Compound & Symmetry & System & Functional & Result \\
\hline
MoPtB2 & Pnma & - & DFT-r2SCAN & D$_{calc}$ 11.98 g cm⁻³; mean nearest-neighbour distance 2.025 Å; a-axis lattice constant 5.454 Å; b 3.198 Å; cell length c 9.937 Å; mean bond length between the Pt site and its 5 nearest neighbours 2.295 Å \\
ScAgOSe & P4/nmm & - & DFT-PBEsol & D$_{calc}$ 6.373 g cm⁻³; mean nearest-neighbour distance 2.407 Å; a-axis lattice constant 3.752 Å; cell length c 9.175 Å; mean bond length between the Sc site and its 4 nearest neighbours 2.111 Å \\
trigonal intermetallic Ti$_2$V$_2$Cu$_3$ & P3m1, trigonal & - & DFT-r2SCAN & D$_{calc}$ 6.871 g cm⁻³; mean nearest-neighbour distance 2.418 Å; a-axis lattice constant 4.788 Å; cell length c 4.727 Å; mean radius of the first coordination shell around the vanadium site 2.803 Å \\
triclinic lead mercury telluride (Pb$_3$HgTe$_4$) & P$\bar{1}$, triclinic & P-1 order & DFT-PBEsol & D$_{calc}$ 8.644 g cm⁻³; mean nearest-neighbour distance 3.031 Å; a-axis lattice constant 4.483 Å; b 7.689 Å; cell length c 7.812 Å \\
C2As2Te3 & Pnma & - & r²SCAN+rVV10 & D$_{calc}$ 4.477 g cm⁻³; mean nearest-neighbour distance 1.943 Å; a-axis lattice constant 11.58 Å; b 15.12 Å; cell length c 4.718 Å; mean radius of the first coordination shell around the arsenic site 1.721 Å \\
Pt2GaS3 & Cm & - & DFT-r2SCAN & D$_{calc}$ 7.989 g cm⁻³; mean nearest-neighbour distance 2.285 Å; a-axis lattice constant 6.499 Å; b 11.23 Å; cell length c 6.700 Å; cell angle beta (conventional cell) 109.1 deg \\
tetragonal zirconium vanadium tungsten nitride (ZrV$_2$WN$_2$) & I$\bar{4}$m2, tetragonal & - & DFT-r2SCAN & D$_{calc}$ 9.478 g cm⁻³; mean nearest-neighbour distance 2.105 Å; a-axis lattice constant 6.174 Å; cell length c 14.89 Å \\
tetragonal strontium nickel silicide (Sr$_2$Ni$_4$Si$_3$) & I$\bar{4}$m2, tetragonal & - & DFT-r2SCAN & D$_{calc}$ 5.186 g cm⁻³; mean nearest-neighbour distance 2.517 Å; a-axis lattice constant 4.060 Å; cell length c 19.20 Å; mean radius of the first coordination shell around the nickel site 2.373 Å \\